Calculated properties

polar orthorhombic Hf$_{0.5}$Zr$_{0.5}$O$_{2}$ (space group 29) with cation-site Ba at 3.12% and compensating O vacancies on 1.56% of the O sublattice, in-plane lattice fixed to the polar phase's (001) plane at -1% biaxial strain, most stable orientation of this phase, one Zr$_{16}$Hf$_{15}$BaO$_{63}$ special quasirandom structure by HSE06 on r2SCAN+rVV10 geometries (remark: not checked against measurements) => film energy relative to the polar orthorhombic phase (Pca2_1) film 0.0 meV per formula unit
monoclinic P21/c ZrO$_{2}$ doped with 12.5% Ti on the cation sites, in-plane lattice fixed to the polar phase's (111) plane at -2% biaxial strain, most stable orientation of this phase, one Zr$_{28}$Ti$_{4}$O$_{64}$ special quasirandom structure by GGA-PBEsol (remark: not checked against measurements; the monoclinic phase is strongly distorted) => film energy relative to the polar orthorhombic phase (Pca2_1) film -13.9 meV per formula unit
gallium-doped ZrO$_{2}$, antipolar orthorhombic phase (Pbca), 6.25% of cation sites doped, 1.56% of oxygen sites vacant as compensation, in-plane lattice fixed to the polar phase's (111) plane at +1% biaxial strain, most stable orientation of this phase, one Zr$_{30}$Ga$_{2}$O$_{63}$ special quasirandom structure by HSE06 on r2SCAN+rVV10 geometries (remark: not checked against measurements) => film energy relative to the polar orthorhombic phase (Pca2_1) film 14.4 meV per formula unit
tetragonal (P42/nmc) Hf0.5Zr0.5O2 with Ca on 6.25% of the cation sites and compensating vacancies on 3.12% of the O sites, clamped to the polar phase's (001) plane at +2% biaxial strain, in its own lowest orientation, one quasi-random Hf15Zr15Ca2O62 cell by r2SCAN+rVV10 (remark: this method missed its lab check; the tetragonal cell is distorted, and is tetragonal only on average) => film energy relative to the polar orthorhombic phase (Pca2_1) film -0.8 meV per formula unit